gaseous GeCl3(OAc), name: (acetato)trichlorogermane by G0W0@ωB97X-D3(BJ)//ωB97X-D3(BJ) → ionisation energy of occupied level 1, counted from the highest, degenerate levels grouped 11.2 eV, ionisation energy of occupied level 2, counted from the highest, degenerate levels grouped 12.2 eV, ionisation energy of occupied level 3, counted from the highest, degenerate levels grouped 12.3 eV, ionisation energy of occupied level 4, counted from the highest, degenerate levels grouped 12.4 eV, ionisation energy of occupied level 5, counted from the highest, degenerate levels grouped 12.7 eV, ionisation energy of occupied level 6, counted from the highest, degenerate levels grouped 12.8 eV
gaseous InCpMe2, name: (cyclopentadienyl)dimethylindium by G0W0@ωB97X-D3(BJ)//ωB97X-D3(BJ) → ionisation energy of occupied level 1, counted from the highest, degenerate levels grouped 8.1 eV
gaseous Ba(OH)2, name: dihydroxobarium by G0W0@ωB97X-D3(BJ)//ωB97X-D3(BJ) → ionisation energy of occupied level 1, counted from the highest, degenerate levels grouped 9.1 eV
gaseous Ta(NH2)3, name: triamidotantalum by G0W0@ωB97X-D3(BJ)//ωB97X-D3(BJ) (remark: not checked against measurements) → ionisation energy of occupied level 1, counted from the highest, degenerate levels grouped 5.5 eV, ionisation energy of occupied level 2, counted from the highest, degenerate levels grouped 10.0 eV, ionisation energy of occupied level 3, counted from the highest, degenerate levels grouped 10.2 eV, ionisation energy of occupied level 4, counted from the highest, degenerate levels grouped 13.2 eV, ionisation energy of occupied level 5, counted from the highest, degenerate levels grouped 14.3 eV, ionisation energy of occupied level 6, counted from the highest, degenerate levels grouped 16.5 eV
gaseous MoF2Cl4, name: tetrachlorodifluoromolybdenum by G0W0@ωB97X-D3(BJ)//ωB97X-D3(BJ) (remark: not checked against measurements) → ionisation energy of occupied level 1, counted from the highest, degenerate levels grouped 11.3 eV, ionisation energy of occupied level 2, counted from the highest, degenerate levels grouped 12.0 eV, ionisation energy of occupied level 3, counted from the highest, degenerate levels grouped 12.3 eV, ionisation energy of occupied level 4, counted from the highest, degenerate levels grouped 12.7 eV, ionisation energy of occupied level 5, counted from the highest, degenerate levels grouped 13.2 eV, ionisation energy of occupied level 6, counted from the highest, degenerate levels grouped 14.7 eV
gaseous MoF2Cl3, name: trichlorodifluoromolybdenum by G0W0@ωB97X-D3(BJ)//ωB97X-D3(BJ) (remark: not checked against measurements) → ionisation energy of occupied level 1, counted from the highest, degenerate levels grouped 10.0 eV, ionisation energy of occupied level 2, counted from the highest, degenerate levels grouped 11.5 eV, ionisation energy of occupied level 3, counted from the highest, degenerate levels grouped 11.9 eV, ionisation energy of occupied level 4, counted from the highest, degenerate levels grouped 12.0 eV, ionisation energy of occupied level 5, counted from the highest, degenerate levels grouped 12.1 eV, ionisation energy of occupied level 6, counted from the highest, degenerate levels grouped 12.3 eV
gaseous PCl4, name: phosphorus tetrachloride by G0W0@ωB97X-D3(BJ)//ωB97X-D3(BJ) (remark: not checked against measurements) → ionisation energy of occupied level 1, counted from the highest, degenerate levels grouped 9.0 eV, ionisation energy of occupied level 2, counted from the highest, degenerate levels grouped 11.8 eV, ionisation energy of occupied level 3, counted from the highest, degenerate levels grouped 12.1 eV, ionisation energy of occupied level 4, counted from the highest, degenerate levels grouped 12.4 eV, ionisation energy of occupied level 5, counted from the highest, degenerate levels grouped 12.7 eV, ionisation energy of occupied level 6, counted from the highest, degenerate levels grouped 13.2 eV
gaseous PCl2(NEtMe), name: dichloro(ethylmethylamino)phosphine by G0W0@ωB97X-D3(BJ)//ωB97X-D3(BJ) → ionisation energy of occupied level 1, counted from the highest, degenerate levels grouped 9.6 eV, ionisation energy of occupied level 2, counted from the highest, degenerate levels grouped 9.9 eV, ionisation energy of occupied level 3, counted from the highest, degenerate levels grouped 11.2 eV, ionisation energy of occupied level 4, counted from the highest, degenerate levels grouped 11.7 eV, ionisation energy of occupied level 5, counted from the highest, degenerate levels grouped 12.0 eV, ionisation energy of occupied level 6, counted from the highest, degenerate levels grouped 12.9 eV